First-principles data

crystal & case & method & remark & common logarithm of the fraction of sites occupied by the intact molecule at equilibrium at 400 °C, disregarding reactions \\
\hline
non-crystalline Al2O3 with 7.2 surface OH groups per square nanometer & MoO2Cl2 adsorbed on a full inhibitor layer of HCOOH (bound by HCOOH + OH* → CHO2* + H2O; 4.5 per nm²), less one molecule per cell,, in-plane cell area 1.11 nm², pressure of the gas 10 Pa & transition-state theory on r2SCAN+rVV10 & not checked against measurements; one patch of a glass that a learned potential made; the slab has a lower form; with estimated vibrations & -7.4 \\